Simulation summary

r2SCAN run on orthorhombic TaNbAsP (space group No. 25) finished: volume = 16.7 Å³ per atom
MACE-MPA-0 (machine-learned potential) run on rhombohedral tantalum niobium carbide TaNbC2 (space group No. 166) finished: energy relative to the P3m1 order = 2.186 meV/atom
HSE06@PBE run on GeF2 (space group P212121), -3% biaxial strain in the (100) plane finished: theoretical smallest direct gap = 5.596 eV
PBE run on monoclinic niobium tantalum vanadium oxide NbTaV2O8 (space group No. 6), +1% biaxial strain in the (001) plane finished: density of states within about 0.4 eV of the Fermi level = 0.398 states/eV per atom, spin polarisation near the Fermi level = 76.24 %, largest spin moment on one atom = 1.790 μB, energy relative to the unstrained cell = 1.780 meV/atom, mean in-plane stress, positive in tension = 2.568 GPa
PBE run on WC-type NbN finished: lowest optical phonon at the zone centre (negative if imaginary) = 504.9 cm⁻¹
AM05 run on SrNi2ZrO6 (space group P4/mmm), at 12 GPa finished: density of states within about 0.2 eV of the Fermi level = 0.243 states/eV per atom
PBEsol run on trigonal Hg2SeTe (space group No. 156), on the lattice of Cd2SeTe finished: mean distance to the nearest neighbour = 2.682 Å, mean distance from the Hg site to its 4 nearest neighbours = 2.725 Å
PBEsol run on tetragonal lanthanum cobalt tin oxide La2CoSnO6 (space group No. 123), at 3 GPa finished: volume = 12.1 Å³ per atom